Cu2WSe4 (space group I-42m) was studied in DFT-r2SCAN, where its density equals 5.99 g/cc, its ΔE vs. competing phases equals -33 meV/atom and its E_coh equals 4.10 eV atom⁻¹.
Measurements on CoO2H (R-3m) find a density of 4.6 g/cm³. CoO₂H (space group Pmn2₁, #31) was studied in DFT-r2SCAN, where its density equals 5.62 g/cc, its ΔE vs. competing phases equals 15 meV/atom and its E_coh equals 4.42 eV atom⁻¹.
Within DFT-r2SCAN, Na2PbTiO4 (space group Pc) (no spin) is found to have a density of 4.72 g/cc and an E_coh of 4.86 eV atom⁻¹.
Within DFT-r2SCAN, ZnPt₂Ta (space group P4/mmm, #123) is found to have a density of 17.43 g/cc, a ΔE vs. competing phases of -25 meV/atom, an E_coh of 5.89 eV atom⁻¹ and a density of states at the Fermi energy of 0.32 per eV per atom.
ReNiF₆ (space group R3̄, #148) was studied in r2SCAN+U, where its density equals 5.95 g/cc.
Within r2SCAN+rVV10, TlAlSBr2 (space group P212121) is found to have a density of 4.74 g/cc, a ΔE vs. competing phases of 23 meV/atom and an E_coh of 3.56 eV atom⁻¹.
Within DFT-r2SCAN, VAlO₄ (space group Pnnm, #58) is found to have a density of 2.19 g/cc and an E_coh of 6.09 eV atom⁻¹.
Within DFT-r2SCAN, Sn₂NaAs₂ (space group R3̄m, #166) is found to have a density of 5.25 g/cc, a ΔE vs. competing phases of -12 meV/atom, an E_coh of 2.98 eV atom⁻¹ and a density of states at the Fermi energy of 0.30 per eV per atom.
Within DFT-r2SCAN, Ni₄MnTh (space group Cccm, #66) is found to have a density of 9.98 g/cc, a ΔE vs. competing phases of 12 meV/atom, an E_coh of 4.99 eV atom⁻¹ and a density of states at the Fermi energy of 0.51 per eV per atom.
In the lab, CaB2O4 (calciborite, Pccn) shows a density of 2.88 g/cm³ (measured specific gravity). CaB₂O₄ (space group C2, #5) was studied in DFT-r2SCAN, where its density equals 3.30 g/cc, its ΔE vs. competing phases equals 54 meV/atom and its E_coh equals 6.57 eV atom⁻¹.
Within DFT-r2SCAN, WVNaO₆ (space group P3, #143) is found to have a density of 5.24 g/cc, a ΔE vs. competing phases of 39 meV/atom and an E_coh of 5.80 eV atom⁻¹.
Rh₃MgCaSi (space group R3̄m, #166) was studied in DFT-r2SCAN, where its density equals 6.88 g/cc, its ΔE vs. competing phases equals 88 meV/atom, its E_coh equals 4.79 eV atom⁻¹ and its density of states at the Fermi energy equals 0.46 per eV per atom.
InCsTe₂ (space group I4/mcm, #140) was studied in r2SCAN+rVV10, where its density equals 5.38 g/cc, its ΔE vs. competing phases equals -72 meV/atom and its E_coh equals 3.03 eV atom⁻¹.
HgTi₃N (space group Pm3̄m, #221) was studied in DFT-PBE, where its density equals 8.15 g/cc, its ΔE vs. competing phases equals -45 meV/atom, its E_coh equals 5.13 eV atom⁻¹ and its density of states at the Fermi energy equals 0.76 per eV per atom.
Pt₅S₄I₂ (space group Immm, #71) was studied in rev-vdW-DF2, where its density equals 9.23 g/cc and its density of states at the Fermi energy equals 0.105 per eV per atom.
Within DFT-PBE, SrMgGeSe4 (space group Ama2) is found to have a density of 4.18 g/cc, a ΔE vs. competing phases of -10 meV/atom and an E_coh of 3.56 eV atom⁻¹.
Within r2SCAN+rVV10, Th₂CaI₆ (space group C2/m, #12) is found to have a density of 6.04 g/cc, a ΔE vs. competing phases of 27 meV/atom and an E_coh of 4.00 eV atom⁻¹.
C₃S₂Cl₃F (space group P1̄, #2) was studied in r2SCAN+D4, where its density equals 2.16 g/cc.
Within DFT-r2SCAN, ZnLiPO₄ (space group R3, #146) is found to have a density of 3.41 g/cc, a ΔE vs. competing phases of -23 meV/atom and an E_coh of 4.88 eV atom⁻¹.
TaTlB₂O₆ (space group Pmn2₁, #31) was studied in DFT-r2SCAN, where its density equals 6.01 g/cc, its ΔE vs. competing phases equals 1 meV/atom and its E_coh equals 6.50 eV atom⁻¹.
Within r2SCAN+rVV10, Bi₂Au₃K₃ (space group P3̄m1, #164) is found to have a density of 6.11 g/cc, a ΔE vs. competing phases of 57 meV/atom and an E_coh of 2.76 eV atom⁻¹.
LuLiO₂ (space group P3m1, #156) was studied in DFT-r2SCAN, where its density equals 7.16 g/cc, its ΔE vs. competing phases equals 58 meV/atom and its E_coh equals 6.02 eV atom⁻¹.
In2ZrF6 (space group C2/c) was studied in DFT-PBE, where its density equals 3.38 g/cc, its ΔE vs. competing phases equals 4 meV/atom and its E_coh equals 4.83 eV atom⁻¹.
Within DFT-r2SCAN, FeTl₃Cl₅ (space group I4/mcm, #140) is found to have a density of 5.49 g/cc, a ΔE vs. competing phases of 11 meV/atom and an E_coh of 3.09 eV atom⁻¹.